Calculated properties

| crystal | symmetry | system | functional | remark | result |
|---|---|---|---|---|---|
| Mg2ZnN2 | R-3m | - | evGW0 | - | computed bandgap energy 3.12 eV |
| MoBO3 | P63/m | - | r2SCAN+U | without scattering by spins | lattice thermal conductivity along the a axis at 300 K from the Boltzmann transport equation with r2SCAN+U 22.85 W m⁻¹ K⁻¹; κ_lat,b (300 K, BTE, r²SCAN+U) 22.85 W m⁻¹ K⁻¹; c-axis lattice thermal conductivity at 300 K from the Boltzmann transport equation with r2SCAN+U 37.54 W m⁻¹ K⁻¹; largest eigenvalue of κ_lat (r2SCAN+U, phonon BTE, T = 300 K) 37.54 W m⁻¹ K⁻¹; directionally averaged isotopically pure lattice thermal conductivity κ_lat at 300 K from the Boltzmann transport equation with r²SCAN+U 29.64 W m⁻¹ K⁻¹ |
| MgZnP2S6 | P-31c | - | HSE06+D3 | - | computed bandgap energy 3.66 eV |
| TaNbN2 | P63/mmc | (10-10) slab | DFT (r2SCAN) | - | work function φ 4.61 eV |